Simulation summary

Crystal & Space group & Theory & Result & measured \\
\hline
Mg2Sc2Ag3 & R-3m & DFT-r2SCAN & D_calc 5.342 g cm⁻³; mean NN distance 2.742 Å; a-axis length 4.826 Å; length of lattice vector c 21.37 Å; first-shell ⟨d⟩ at the Ag site 3.017 Å & - \\
Sc2AgGa3 & P3m1 & DFT-r2SCAN & D_calc 6.131 g cm⁻³; mean NN distance 2.669 Å; a-axis length 4.337 Å; length of lattice vector c 6.768 Å; average nearest-neighbor distance at the 10-coordinate Ag site 2.845 Å & - \\
BaAs2Bi & C2/m & DFT-r2SCAN & D_calc 6.471 g cm⁻³; mean NN distance 2.732 Å; a-axis length 12.58 Å; b lattice parameter 8.321 Å; length of lattice vector c 5.264 Å; conventional-cell β 112.4 deg & - \\
lithium zinc nitride (LiZnN) & R3m & DFT-r2SCAN & D_calc 4.053 g cm⁻³; mean NN distance 1.981 Å; a-axis length 2.765 Å; length of lattice vector c 32.04 Å; average nearest-neighbor distance at the 12-coordinate Zn site 2.785 Å & LiZnN (antifluorite type, F-43m): density = 4.61 g/cm³ \\
Ag2MnSiS3Se & Cm & DFT-HSE06 & D_calc 4.358 g cm⁻³; mean NN distance 2.300 Å; a-axis length 7.881 Å; b lattice parameter 7.766 Å; length of lattice vector c 7.081 Å; conventional-cell β 123.6 deg & - \\
ZrHfZn & I4mm & DFT-r2SCAN & D_calc 9.287 g cm⁻³; mean NN distance 2.900 Å; a-axis length 3.263 Å; length of lattice vector c 11.26 Å; average nearest-neighbor distance at the 13-coordinate Hf site 3.121 Å & - \\
ordered Sn0.25Ge0.75Te2 & P-4 & DFT-PBEsol & D_calc 5.667 g cm⁻³; mean NN distance 2.619 Å; length of lattice vector c 11.23 Å; average nearest-neighbor distance at the 2-coordinate Te site 2.650 Å & - \\
TiSnSe2Te2 & C2/m & DFT-PBEsol & D_calc 5.999 g cm⁻³; mean NN distance 2.666 Å; a-axis length 13.76 Å; b lattice parameter 3.660 Å; length of lattice vector c 7.050 Å; conventional-cell β 115.3 deg & - \\
stannite Ag2CdGeSe4 & - & DFT-r2SCAN & D_calc 5.625 g cm⁻³; mean NN distance 2.486 Å; a-axis length 5.892 Å; length of lattice vector c 12.19 Å; mean interatomic distance between selenium and its 4 nearest neighbouring atoms 2.586 Å & - \\
Hf2MoRu & P4/mmm & DFT-r2SCAN & D_calc 13.26 g cm⁻³; mean NN distance 2.825 Å; a-axis length 4.631 Å; length of lattice vector c 3.236 Å; average nearest-neighbor distance at the 8-coordinate Hf site 2.825 Å & - \\
TiTaNb2 & Fm-3m & DFT-PBEsol & D_calc 10.00 g cm⁻³; mean NN distance 2.817 Å; a-axis length 6.506 Å; average nearest-neighbor distance at the 8-coordinate Nb site 2.817 Å & - \\
Mg6PtGa2 & P-62m & DFT-r2SCAN & D_calc 4.652 g cm⁻³; mean NN distance 2.790 Å & - \\
NaSbSe2 & R-3m & DFT-PBEsol & D_calc 4.960 g cm⁻³; mean NN distance 2.906 Å; a-axis length 4.088 Å; length of lattice vector c 21.00 Å; average nearest-neighbor distance at the 6-coordinate Na site 3.008 Å & NaSbSe2 (β, NaCl type, high-temperature modification, Fm-3m): density = 4.73 g/cm³ (X-ray density) \\
copper aluminum disulfide (CuAlS2) & C2 & DFT-PBEsol & D_calc 3.184 g cm⁻³; mean NN distance 2.167 Å; a-axis length 8.176 Å; b lattice parameter 9.497 Å; length of lattice vector c 5.797 Å; conventional-cell β 134.2 deg & CuAlS2 (chalcopyrite, I-42d): density = 3.47 g/cm³ \\
HfRu2Sb2 & I4/mmm & DFT-r2SCAN & D_calc 10.50 g cm⁻³; mean NN distance 2.686 Å; a-axis length 4.287 Å; length of lattice vector c 10.74 Å; average nearest-neighbor distance at the 5-coordinate Sb site 2.561 Å & - \\
Zn3PI3 & Pm & DFT-r2SCAN & D_calc 4.799 g cm⁻³; mean NN distance 2.473 Å; a-axis length 6.916 Å; b lattice parameter 4.139 Å; length of lattice vector c 7.348 Å; conventional-cell β 90.11 deg & Zn3PI3 (disordered defect zincblende, F-43m): density = 4.87 g/cm³ \\